First-principles data

compound  space group  case  functional  remark  result
ordered Cs1.5K0.5AuP  No. 6  neutral interstitial F, cell size N_atoms = 32  r²SCAN+D4  -  cell spin magnetic moment 0.997 μB; maximum local spin moment 0.232 μB
VGaMn3Se8  No. 160  neutral antisite Ga on the Mn sublattice, cell size N_atoms = 26  HISS  -  cell spin magnetic moment 22 μB; maximum local spin moment 4.211 μB
CaF2 (calcium fluoride)  No. 189  neutral vacancy on the Ca sublattice (site 2 of 2), cell size N_atoms = 27  WC  -  cell spin magnetic moment 2 μB; maximum local spin moment 0.298 μB
tetragonal tungsten trioxide  No. 130  Ni incorporated on the W sublattice, x_Ni = 12.5%  DSH  -  cell spin magnetic moment 2 μB
Al7P5As2  No. 160  neutral vacancy on the As sublattice (site 2 of 2), cell size N_atoms = 56  DFT (LDA)  doubtful: the moment doesn't fit the electron count, so bands are partly filled on this k-mesh  cell spin magnetic moment 0.556 μB; maximum local spin moment 0.116 μB
ordered WS0.5Se0.5Te  No. 156  neutral vacancy on the W sublattice (next to 3 S and 3 Se), cell size N_atoms = 24  TPSSh  -  cell spin magnetic moment 0.001 μB; maximum local spin moment 0.031 μB
YLi2RbCl6  No. 148  neutral vacancy on the Li sublattice, cell size N_atoms = 40  optPBE-vdW  -  cell spin magnetic moment 0.999 μB; maximum local spin moment 0.075 μB
keatite (SiO2)  P43212  Ag substituting for Si (site 1 of 2), 1 in 12  vdW-DF-C09  -  cell spin magnetic moment 1 μB; maximum local spin moment 0.203 μB
Al4CN2O  No. 121  neutral antisite N on the C sublattice, cell size N_atoms = 40  DFT (r2SCAN)  doubtful  cell spin magnetic moment 0.407 μB; maximum local spin moment 0.003 μB
chalcopyrite zinc tin arsenide  No. 122  vanadium incorporated on the Sn sublattice, substitution level 1/8  WC  -  cell spin magnetic moment 1 μB; maximum local spin moment 1.458 μB
VB2F8  No. 12  neutral vacancy on the B sublattice, cell size N_atoms = 33  r²SCAN+D3(BJ)  -  cell spin magnetic moment 6 μB; maximum local spin moment 2.267 μB
kesterite-type CZTSe  -  Co incorporated on the Sn sublattice, substitution level 1/5  DFT (PBEsol)  doubtful: the moment doesn't fit the electron count, so bands are partly filled on this k-mesh  cell spin magnetic moment 1.204 μB; maximum local spin moment 1.367 μB
Nb2O5 (niobium pentoxide)  No. 2  Sn incorporated on the Nb sublattice, substitution level 1/8  r²SCAN+D3(BJ)  -  cell spin magnetic moment 1 μB; maximum local spin moment 0.806 μB
K2NaInP2  C2/c  neutral K vacancy, 24-atom cell  DFT (LDA)  doubtful: the moment doesn't fit the electron count, so bands are partly filled on this k-mesh  cell spin magnetic moment 0.630 μB; maximum local spin moment 0.059 μB
Sr3Ti2SnO9  P-3m1  Fe substituting for Ti, 1 in 4  DFT (r2SCAN)  -  cell spin magnetic moment 4 μB; maximum local spin moment 3.387 μB
inverse Heusler AlCoMn2  -  Hf incorporated on the Al sublattice, substitution level 1/8  DFT (PBEsol)  doubtful: the moment doesn't fit the electron count, so bands are partly filled on this k-mesh  cell spin magnetic moment 16.85 μB; maximum local spin moment 2.506 μB
perovskite CuSeO3  Pnma  Te substituting for Se, 25% Te  DFT (r2SCAN)  -  cell spin magnetic moment 4 μB; maximum local spin moment 0.655 μB
FeAlF6  R-3  neutral Al vacancy, 32-atom cell  r²SCAN+rVV10  -  cell spin magnetic moment 17 μB; maximum local spin moment 4.218 μB
clinopyroxene magnesium metagermanate  -  B incorporated on the Ge sublattice, x_B = 12.5%  MS0  -  cell spin magnetic moment 1 μB; maximum local spin moment 0.687 μB
TiSr6O8  No. 225  K incorporated on the Sr sublattice, substitution level 1/12  hybrid DFT (HSE06)  doubtful  cell spin magnetic moment 1 μB
VZr2NaF11  No. 12  Mo incorporated on the vanadium sublattice, substitution level 1/4  DFT (r2SCAN)  -  cell spin magnetic moment 11 μB; maximum local spin moment 2.403 μB
HfLa2O5  No. 63  Zr incorporated on the La sublattice, substitution level 1/8  rVV10  -  cell spin magnetic moment 0.937 μB; maximum local spin moment 0.055 μB
AcFI2  -  Te incorporated on the I sublattice in a sheet, substitution level 1/18  hybrid DFT (HSE06)  -  cell spin magnetic moment 1 μB; maximum local spin moment 0.720 μB
Pb2OClI  No. 12  N incorporated on the O sublattice, substitution level 1/6  DFT (r2SCAN)  -  cell spin magnetic moment 1 μB; maximum local spin moment 0.730 μB